First-principles data

Task: estimate the r2SCAN result for BaMg2Pb2 in No. 129.
Answer: resistivity × MFP, worst axis 487 ×10⁻¹⁶ Ω m²

Q: What does r2SCAN+rVV10 shifted to the HSE06 gap give for CsCuCl3 in No. 12?
A: The calculated absorption onset relative to the band gap is 0.12 eV, the photon energy at which the direct absorption coefficient reaches 10 μm⁻¹ is 2.83 eV, the direct-transition absorption coefficient α(589 nm) is 0.00 per μm and the photovoltaic efficiency limit of a 0.5 μm film from direct optical transitions is 9.4 %.

Task: estimate the r2SCAN+rVV10 result for C3HAg2N3O3 in C2/c.
Answer: hole effective mass along c 1.1 m_e, hole effective mass along a* 4.4 m_e and m*_h,b 12 m_e

Q: What does r2SCAN+rVV10 give for SrLa2P in R3m?
A: The average partial charge on strontium by Bader partitioning is 0.55 e, the average partial charge on lanthanum by Bader partitioning is 0.88 e and the average partial charge on phosphorus by Bader partitioning is -2.06 e.

Q: What does r2SCAN give for HfSnO4 in No. 109?
A: The 2p orbital population per O atom (occupied states) is 5.0 and the occupied O 2p band centre relative to the VBM is -2.35 eV.

Task: estimate the r2SCAN result for Hf3Mn2Ag in No. 123.
Answer: shear modulus of elasticity 60.9 GPa, tensile modulus 160 GPa, Poisson ratio 0.31, density 12.3 g/cm³, bulk modulus (K) 143 GPa and elastic anisotropy (universal index) 0.38

Q: What does HSE06 give for K3TlCl6 in No. 14?
A: The calculated E_g is 4.0 eV.

Q: What does r2SCAN give for SrTa2Ir2 in I4/mmm?
A: The resistivity × MFP, worst axis is 25.0 ×10⁻¹⁶ Ω m².